crystal; case; theory; remark; result
adsorbed Al(CH3) on IrAl(110) (mixed Al/Ir termination, Al precoverage 9.8 nm⁻²); 1.02 nm² cell; rev-vdW-DF2; "this method missed its lab check on clean surfaces; an adsorbed state may be short-lived; the search may have missed a lower arrangement of the layer"; "formation energy relative to Al(s), CH4(g) and H2(g) -0.35 eV; ΔΔE_ads vs. clean surface (positive = weaker binding) 0.94 eV"
NH2 on the (0001) surface of ruthenium precovered with 13.8 oxygen atoms per nm²; 1.02 nm² cell; optB88-vdW//rev-vdW-DF2; "the same calculation in rev-vdW-DF2 missed its lab check on clean surfaces; the layer rearranges into a higher form than its reference, and a lower one may exist"; "E_f (vs. NH3(g), H2(g)) 0.40 eV; ΔΔE_ads vs. clean surface (positive = weaker binding) 1.13 eV"
germanium vacancy (V_Ge) near the interface of SiO2 with (001)-oriented Si0.5Ge0.5 biaxially strained to match silicon; 3.3 Å into the Si0.5Ge0.5 from interface 2, at a site bonded to 2 Ge + 2 Si, Fermi level at the VBM of Si0.5Ge0.5, against Ge; HISS; "one site in one model; not checked against measurements"; formation energy for a defect charge of 0 4.26 eV
MoBr* on the Si-terminated hexagonal MoSi2(10-11) surface; -; r2SCAN+rVV10//rev-vdW-DF2; the same calculation in rev-vdW-DF2 missed its lab check; formation energy relative to Mo(s), HBr(g) and H2(g) -1.33 eV
Ir(cod)Cp adsorbed on Ir(211); cod: 1,5-cyclooctadiene; optB88-vdW//rev-vdW-DF2; "the same calculation in rev-vdW-DF2 missed its lab check; an adsorbate's ring lies on the surface, and has nearly left its metal"; "formation energy (against Ir(cod)Cp(g)) -3.96 eV; formation energy relative to Ir(s), CH4(g) and H2(g) 10.36 eV"
O interstitial near the amorphous HfO2/amorphous SiO2 interface; 5.3 Å into the amorphous HfO2 from interface 1, bonded to 2 O at charge +2, bonded to 3 Hf at charge -2, Fermi level at the VBM of amorphous HfO2, against O2 molecules; HISS; "one site in one model; the defect moves or rebonds away from this site; not checked against measurements"; formation energy for a defect charge of -2 5.71 eV
atomic H adsorbed on Mo(321) precovered with 1.2 PhEt per nm²; 1.67 nm² cell, PhEt: ethylbenzene; optB88-vdW//rev-vdW-DF2; the same calculation in rev-vdW-DF2 missed its lab check on clean surfaces; formation energy w.r.t. H2 gas -0.77 eV
substitutional F at the O site in a-InGaZnO with In:Ga:Zn = 1:3:2; at an O site originally bonded to Ga at 1.85 Å, In at 2.06 Å, In at 2.12 Å, Zn at 2.47 Å, Fermi level at the conduction band minimum, against ½F2 and ½O2; hybrid DFT (HSE06); "a learned potential made the glass; not checked against measurements; one site in one model; it settled at another place or with other bonds"; energy of formation for charge state +1 -0.86 eV
CHCHCHCH on the mixed hafnium/nitrogen-terminated HfN (100) surface; -; RPBE//rev-vdW-DF2; the same calculation in rev-vdW-DF2 missed its lab check; E_f (vs. CH4(g), H2(g)) 5.34 eV
CH3CNCH2 adsorbed on Al/Cu-terminated θ-CuAl2(101); -; optB88-vdW//rev-vdW-DF2; the same calculation in rev-vdW-DF2 missed its lab check; ΔE_form with CH4, NH3 and H2 gases as the energy reference 3.10 eV
O_i near the Al2SiO5/GaN(0001) interface; 1.3 Å into the GaN from interface 2, the N face, (000-1), of GaN against Al2SiO5, bonded to 4 Ga at charge +2, bonded to 3 Ga at charge -2, Fermi level at the VBM of GaN, against O2 molecules; hybrid DFT (HSE06); "one site in one model; not checked against measurements"; "formation energy for a defect charge of +1 -0.43 eV; formation energy for a defect charge of 0 0.76 eV"
CH3CC adsorbed on Al/Ni-terminated NiAl(110) precovered with 5.3 Al(CH3) per nm²; 0.94 nm² cell; r2SCAN+rVV10//rev-vdW-DF2; the same calculation in rev-vdW-DF2 missed its lab check on clean surfaces; "E_f (vs. CH4(g), H2(g)) 3.97 eV; ΔΔE_ads vs. clean surface (positive = weaker binding) 0.17 eV"